Calculated properties

Ti₅C₄N (space group R3̄m), Cl atom occupying a C lattice site (site 2 of 2), 1 out of 16
functional: r2SCAN
substitution energy: 1.2 eV